| Crystal | Theory | Nearest-neighbour C_ads–Ru_surf distance [Å] | Largest C-C bond length inside the adsorbate [Å] | d_max(C-H) within the adsorbate [Å] |
|---|---|---|---|---|
| Ru(101̄5) with adsorbed CCHCHC | rev-vdW-DF2 | 2.04 | 1.45 | 1.10 |